Computed values

Compound & Symmetry & System & Theory & Remark & Result & expt. \\
\hline
CrPt3 & I4/mmm & - & DFT (PBEsol) & - & cell parameter a 3.845 angstrom; unit-cell parameter c 7.773 angstrom & - \\
Mo$_{6}$C$_{2}$AsP & No. 38 & - & DFT (r2SCAN) & - & formation enthalpy -0.18 eV/atom & - \\
Zr$_{2}$RuPd & No. 123 & Zr$_{Pd}$ (q = 0), 32-atom supercell, elemental reference states & DFT (r2SCAN) & - & E$_{form}$ 2.01 eV & - \\
Cd$_{9}$SnSe$_{8}$ & No. 8 & closely spaced dopants & r²SCAN+D3(BJ)-ATM & doubtful: it includes the strain energy of another functional's geometry & defect–defect interaction energy (negative if attractive) -1.719 eV & - \\
LiAuP$_{2}$ & No. 12 & - & PET-OMat-S (machine-learned potential) & - & B$_{0}$ 37 GPa & - \\
Y2PtTe & R-3m & (11-20) surface, 10.2 Å film & DFT (PBEsol) & - & density of states N(E) averaged over approximately E$_{F}$ ± 0.2 eV 0.561 states/eV per atom & - \\
Pd$_{6}$Ga$_{8}$Al & No. 148 & V$_{Pd}$ (q = 0), supercell size: 30 atoms & DFT (PBEsol) & - & density of states N(E) averaged over approximately E$_{F}$ ± 0.4 eV 0.280 states/eV per atom & - \\
CoPdNi$_{6}$ & No. 65 & Au$_{Ni}$ (site 3 of 3), site fraction 1/24 & DFT (PBEsol) & - & substitution energy 0.68 eV & - \\
Rb$_{4}$IrO$_{4}$ & No. 87 & V$_{O}$ (q = 0), 36-atom supercell, elemental reference states & hybrid DFT (HSE06) & not the ground state; doubtful: it includes the strain energy of another functional's geometry & E$_{form}$ 3.62 eV & - \\
Cs$_{3}$IrO$_{4}$ & No. 139 & S$_{O}$, site fraction 1/16 & DFT (r2SCAN) & - & cell parameter a 6.944 angstrom; unit-cell parameter c 7.976 angstrom; average distance from the dopant site to its nearest neighbor 2.308 angstrom; ΔV$_{atom}$/V$_{atom}$ 4.968 % & - \\
Sr$_{8}$ZnBi$_{5}$ & No. 82 & V$_{Bi}$ (q = 0) (site 1 of 2), supercell size: 28 atoms & hybrid DFT (HSE06) & - & density of states N(E) averaged over approximately E$_{F}$ ± 0.4 eV 0.454 states/eV per atom & - \\
Ga$_{5}$AlN$_{5}$As & No. 143 & In$_{Ga}$ (site 3 of 3), 20% In doping & DFT (PBEsol) & - & strong optical absorption onset E$_{onset}$ at 10 μm⁻¹ 3.033 eV; reflectivity at 589 nm 24.78 %; 589 nm refractive index 2.970; optical constant k at λ = 589 nm 0.184; 193 nm refractive index 2.351; optical constant k at λ = 193 nm 1.886 & - \\
Rh$_{4}$Pd (001) & No. 71 & 20.2 Å thin film & PET-OMat-S (machine-learned potential) & - & surface energy 2.29 J/m2 & - \\
Co3Cu4 & Imm2 & (110) surface, 10.1 Å film & DFT (r2SCAN) & - & average nearest-neighbor distance ⟨d$_{NN}$⟩ 2.439 angstrom; film thickness t from the outermost nuclear positions 8.265 angstrom; shortest interatomic distance d$_{min}$ 2.369 angstrom & - \\
PdSe$_{6}$Br$_{2}$ & No. 2 & Cl$_{Br}$, site fraction 1/6 & r²SCAN+D3(BJ) & - & calculated largest gap near E$_{F}$ 0.994 eV; calculated energy of the lowest unoccupied state relative to the highest occupied state 0.994 eV & - \\
Pt$_{8}$Cu & No. 139 & - & rev-vdW-DF2 & doubtful: it includes the strain energy of another functional's geometry & formation enthalpy -0.04 eV/atom & - \\
LaRh$_{6}$In$_{5}$ & No. 65 & - & DFT (r2SCAN) & - & volume 17.5 Å3/atom & - \\
Ta$_{4}$ZnC$_{2}$P & No. 187 & - & mBEEF & - & density of states N(E) averaged over approximately E$_{F}$ ± 0.4 eV 0.301 states/eV per atom & - \\
TiSiO$_{4}$ & No. 216 & V$_{O}$ (q = 0), supercell size: 24 atoms & r²SCAN+rVV10 & - & calculated largest gap near E$_{F}$ 2.844 eV; calculated energy of the lowest unoccupied state relative to the highest occupied state 2.844 eV & - \\
HfZr$_{2}$TiS$_{2}$O$_{6}$ & No. 5 & - & DFT (PBEsol) & doubtful & electron effective mass m* 4.53 m_0 & - \\
Au$_{4}$Cu$_{2}$Zn$_{3}$ (010) & No. 12 & 3.8 Å thin film & DFT (r2SCAN) & - & surface energy 1.17 J/m2 & - \\
γ-Mg$_{2}$SiO$_{4}$ & - & Ta$_{Mg}$, site fraction 1/8 & hybrid DFT (HSE06) & - & calculated largest gap near E$_{F}$ 4.202 eV; calculated energy of the lowest unoccupied state relative to the highest occupied state 1.495 eV; M$_{tot}$ per cell 1 μ_B & undoped Mg2SiO4 (forsterite, Pnma): band gap = 8.7 eV (300 K, normal-incidence specular reflectance) \\
SrZnGa$_{2}$Sn (100) & No. 44 & 4.5 Å thin film & hybrid DFT (HSE06) & doubtful: it includes the strain energy of another functional's geometry & surface energy 0.63 J/m2 & - \\
BiRhBr$_{6}$ & - & V$_{Bi}$ (q = 0) in a sheet, supercell size: 32 atoms & DFT (r2SCAN) & - & conduction band minimum below the vacuum level 6.63 eV & - \\
Sc$_{2}$W$_{2}$C$_{3}$ (001) & No. 12 & 10.3 Å thin film & vdW-DF3-opt1 & doubtful: it includes the strain energy of another functional's geometry & surface energy 2.45 J/m2 & - \\
triclinic CaGe$_{2}$O$_{5}$ & - & Re$_{Ca}$, site fraction 1/4 & DFT (r2SCAN) & - & substitution energy 9.69 eV & - \\
Pt$_{3}$Sn$_{2}$SeS$_{9}$ & No. 8 & - & rev-vdW-DF2 & - & direction-averaged hole mass m$_{h}$ (harmonic mean) 0.695 m_0 & - \\
Cd$_{2}$Zn$_{4}$STe$_{2}$Se$_{3}$ & No. 8 & - & revPBE0 & - & calculated band gap 2.54 eV & - \\
GaGe$_{2}$Bi & No. 122 & Al$_{Ge}$, site fraction 1/16 & hybrid DFT (HSE06) & - & density of states N(E) averaged over approximately E$_{F}$ ± 0.4 eV 0.119 states/eV per atom & - \\
Sr$_{2}$Fe$_{2}$OSe$_{2}$F$_{2}$ (100) & No. 139 & 6.0 Å thin film & DFT (PBEsol) & - & surface energy 0.79 J/m2 & - \\
Ta3TiMo5 & Cm & - & PET-OMat-S (machine-learned potential) & - & G$_{H}$ 65.28 GPa; Young's modulus (Voigt–Reuss–Hill average) 177.6 GPa; maximum phonon frequency at Γ (simulation cell) 246.9 cm^-1; mixing enthalpy with respect to Fmmm Ti$_{4}$Mo$_{5}$ and Fmmm Ta$_{4}$Mo$_{5}$ -0.449 meV per atom; Poisson's ratio from the Hill-averaged bulk and shear moduli 0.360; longitudinal acoustic velocity (polycrystalline average) 5.010 km/s & - \\
ScZrSnC & No. 164 & V$_{Sn}$ (q = 0), supercell size: 32 atoms & r²SCAN+SOC & - & density of states N(E) averaged over approximately E$_{F}$ ± 0.4 eV 0.404 states/eV per atom & - \\